compound; symmetry; case; functional; remark; result
monoclinic TiZrNbHfO8; Pm, No. 6; -; DFT-PBEsol; -; volume per atom 11 Å3/atom
PbFCl-type BaFCl; -; tellurium-on-chlorine substitution, site fraction 1/8; DFT-PBE; doubtful; largest on-site spin moment 0.610 μB
rhombohedral TaAsCl; R3m, No. 160; 2D sheet, number of layers: 3; DFT-r2SCAN; doubtful; work function 5.2 eV
tetragonal ordered ZnSe0.25Te0.75; P-4m2, No. 115; -; r²SCAN+D4; -; "calculated largest spacing between adjacent energy levels near the Fermi level 1.698 eV; calculated HOMO-LUMO gap 1.698 eV"